Crystal; Symmetry; Case; Functional; Remark; Surface energy σ [J/m²]
Ga₅MnSc₆ (001); No. 71; 13.9 Å thin film; HSE06; doubtful: it includes the strain energy of another functional's geometry; 1.31
NiCu2Sn4; C2/m; (010) surface, 8.2 Å film; vdW-DF2; doubtful: it includes the strain energy of another functional's geometry; 0.44
ordered In₀.₂₅Ga₀.₇₅P₀.₇₅Sb₀.₂₅ (11-20); No. 156; 4.0 Å thin film; GGA-PBEsol; -; 0.49
Ga₂PdPtCa (100); No. 129; 6.1 Å thin film; HISS; doubtful: it includes the strain energy of another functional's geometry; 1.07
TiB; Cmcm; (100) surface, 8.1 Å film; HSE06; doubtful: it includes the strain energy of another functional's geometry; 3.52
Au₃V₂ (110); No. 129; 4.6 Å thin film; GGA-PBEsol; not the ground state; 1.37
Y₂MgBaO₅ (100); No. 71; 7.5 Å thin film; HSE12; doubtful: it includes the strain energy of another functional's geometry; 1.22
AlZnSc₂ (110); No. 123; 4.7 Å thin film; GGA-PBEsol; -; 1.48
CoNbP (10-10); No. 189; 15.6 Å thin film; HISS; doubtful: it includes the strain energy of another functional's geometry; 3.05
AuAgRb₂H₆ (100); No. 139; 8.7 Å thin film; WC; doubtful: it includes the strain energy of another functional's geometry; 0.17
Ti5Co4Cu; P4/mmm; (101) surface, 11.5 Å film; r²SCAN; doubtful; 2.57
Ag4Cu; P4/nmm; (101) surface, 11.3 Å film; EAM (force field); -; 1.04